Calculated properties

LDA run on yttrium oxide in R3̄c finished: calculated smallest direct gap = 4.506 eV [measured: Y2O3 (Ia-3): band gap = 5.6 eV (approximate)]
MACE-MPA-0 (machine-learned potential) run on Ba₂ZrRuO₆ in C2/m finished: lowest optical phonon at the zone centre (negative if imaginary) = 66.55 cm⁻¹
GGA-PBEsol run on PdPt3 in Pm-3m finished: density of states within about 0.2 eV of the Fermi level = 1.732 states/eV per atom, mean Fermi velocity = 3.244 10⁵ m/s, shear modulus (Hill average) = 72.32 GPa, Young's modulus (Hill average) = 199.2 GPa, elastic constant C11 = 337.4 GPa, elastic constant C12 = 236.7 GPa
HSE06@PBE run on SrSnN₂ in P4/nmm, at p = 20 GPa finished: calculated band gap = 2.03 eV